When Sr2Au4Sn3Sb in P-4m2 is calculated with DFT (r2SCAN), the real part ε1 of the complex permittivity for 633 nm light is -5.0 and the imaginary permittivity ε″ at 633 nm is 14.
We ran DFT (r2SCAN) on K2Pd3S4 in Fddd, orthorhombic and found that its Vzz at the K nucleus is -0.95 ×10²¹ V/m², its EFG asymmetry parameter η at the K site is 0.15, its absolute value of eQV_zz/h at the potassium nucleus is 1.38 MHz, its highest zero-field quadrupole resonance frequency of the K nuclei is 0.695 MHz, its Vzz at the S nucleus is -1.77 ×10²¹ V/m² and its EFG asymmetry parameter η at the S site is 0.90.
When TiNi12Zn3 in P4/mmm is calculated with DFT (r2SCAN), the saturation magnetization is 0.29 T and the spin polarisation P(EF) is -65 %.
We ran r2SCAN+U on Ba4CaPu3O12 in C2/m, monoclinic and found that its shortest Pu–O distance is 2.05 Å, its shortest Ca–O distance is 2.31 Å and its shortest Ba–O distance is 2.79 Å.
When CrTaNbO6 in P42nm is calculated with r2SCAN+U, the convex hull distance ΔE_hull is 16 meV per atom, the theoretical density is 6.95 g/cm³ and the energy of formation including the spin-orbit interaction is -2.862 eV per atom.
We ran DFT (r2SCAN) on YZnInS3 in Cmcm, orthorhombic and found that its number of electrons in occupied 4d states per Y atom is 1.8, its number of electrons in occupied 3d states per Zn atom is 10, its VBM-referenced center of mass of the occupied Zn 3d partial DOS is -7.01 eV, its number of electrons in occupied 5s states per In atom is 1.9, its VBM-referenced center of mass of the occupied In 5s partial DOS is -2.86 eV and its number of electrons in occupied 5p states per In atom is 0.8.
When C24H22O4 in P-1 is calculated with r2SCAN+rVV10, the convex hull distance ΔE_hull is 185 meV per atom, the cohesive energy is 5.12 eV per atom and the theoretical density is 1.43 g/cm³.
We ran DFT (r2SCAN) on Sc5Ru4Au in P4/mmm, tetragonal and found that its avg. Bader charge (Sc) is 1.51 e, its avg. Bader charge (Ru) is -1.54 e and its avg. Bader charge (Au) is -1.36 e.
We ran DFT (r2SCAN) on RbLi6(BO3)2F in Pnma, orthorhombic and found that its ∂Eg/∂p is 114 meV/GPa, its computed hydrostatic deformation potential of the gap (dE_g/dlnV) is -6.10 eV, its computed derivative of the smallest direct gap with respect to ln V is -6.22 eV and its bulk modulus −V(∂P/∂V) is 53.5 GPa.
We ran r2SCAN+rVV10 shifted to the HSE06 gap on YCl2 in R3m, rhombohedral and found that its long-wavelength index of refraction is 2.24, its electronic contribution to the dielectric constant is 5.04, its RI at 589 nm is 2.70, its birefringence Δn at long wavelengths is 0.462, its optical birefringence at 589 nm is 0.980 and its optical absorption edge at 1 μm⁻¹ (direct transitions only) is 1.79 eV.
When K4CeBi3S8 in R-3m, rhombohedral is calculated with r2SCAN+rVV10, the splitting between the top valence band and the next same-spin band is 1.77 eV and the energy spacing ΔE between the α- and β-spin valence-band tops is 1.77 eV.
We ran DFT (r2SCAN) on CaInGe in C2/m, monoclinic and found that its Ca-3d N(EF) per eV per Ca atom is 0.19, its In-5s N(EF) per eV per In atom is 0.090, its In-5p N(EF) per eV per In atom is 0.14, its Ge-4s N(EF) per eV per Ge atom is 0.037 and its Ge-4p N(EF) per eV per Ge atom is 0.16.
When Tl2VSe2F in P2_1/m, monoclinic is calculated with DFT (r2SCAN), the number of electrons in occupied 6s states per Tl atom is 1.7, the VBM-referenced center of mass of the occupied Tl 6s partial DOS is -5.12 eV, the number of electrons in occupied 6p states per Tl atom is 0.7, the VBM-referenced center of mass of the occupied Tl 6p partial DOS is -4.41 eV, the number of electrons in occupied 3d states per V atom is 3.6 and the VBM-referenced center of mass of the occupied V 3d partial DOS is -1.55 eV.
When NiPt in P1, triclinic is calculated with DFT (r2SCAN), the bulk elastic modulus is 220 GPa.
When Ta3Sb2S6 in P63/mcm is calculated with DFT (r2SCAN), the number of electrons in occupied 5d states per Ta atom is 4.0, the number of electrons in occupied 5s states per Sb atom is 1.9, the occupied Sb 5s band centre relative to EF is -8.92 eV, the number of electrons in occupied 5p states per Sb atom is 2.8, the occupied Sb 5p band centre relative to EF is -2.92 eV and the number of electrons in occupied 3p states per S atom is 4.5.
When (SCl3)(AsF6) in P2_12_12_1, orthorhombic is calculated with r2SCAN+rVV10, the E(VB) − E(VB−1) is 0.00 eV.
We ran r2SCAN+rVV10 on Ca4Sb2S in I4/mmm, tetragonal and found that its electron effective mass in the ab plane is 0.27 m0 and its me* along c is 1.1 m0.
When Zr4CSb2P in P-3m1, trigonal is calculated with DFT (r2SCAN), the real part ε1 of the complex permittivity for 633 nm light is 5.6 and the imaginary permittivity ε″ at 633 nm is 18.
We ran hybrid DFT (HSE06) on AgCrHfS4 in P2/m, monoclinic and found that its computed bandgap is 1.68 eV.
When Y4InTe3 in Cmmm, orthorhombic is calculated with r2SCAN+rVV10, the real part ε1 of the complex permittivity for 633 nm light is 2.2 and the imaginary permittivity ε″ at 633 nm is 9.2.
We ran DFT (r2SCAN) on CaRuAl4Si2 in P4/mmm, tetragonal and found that its shortest Si–Si bond length is 2.36 Å, its shortest Ru–Al distance is 2.50 Å and its shortest Ca–Si distance is 3.13 Å.
When Ba3Au2In in P4/mmm is calculated with DFT (r2SCAN), the spectral position of the reflectivity minimum is 560 nm and the reflectance at the dip is 48 %.
We ran DFT (r2SCAN) on Cu3Zn2Al2 in R-3m, rhombohedral and found that its ρλ along the worst axis is 9.57 ×10⁻¹⁶ Ω m².
When MgPtCm2O6 in P2_1/c, monoclinic is calculated with DFT (r2SCAN), the maximum spin moment within an atomic sphere is 6.38 Bohr magnetons and the energy of the most stable non-altermagnetic spin configuration with respect to the most stable altermagnetic one is -3.8 meV per magnetic atom.